Calculated properties

PBEsol run on double perovskite Sr₂YSbO₆, Cl_O defect (site 3 of 3), 1 in 24 (remark: doubtful) finished: total spin moment per cell = 0.109 μB, highest spin moment of any atom = 0.017 μB
MS1 run on wolframite-type ScTaO₄, Hf_Ta defect, 1 in 4 finished: total spin moment per cell = 0.999 μB, highest spin moment of any atom = 0.187 μB
r2SCAN run on Ca3C3Cl2 in Cmcm, B substituting for C (4-fold site), 8.33% B finished: total spin moment per cell = 1 μB, highest spin moment of any atom = 0.156 μB
TM run on MgZnO2 in I-42d, Li substituting for Zn, under +0.75% of biaxial strain in the (001) plane, 25% Li finished: total spin moment per cell = 0.987 μB, highest spin moment of any atom = 0.128 μB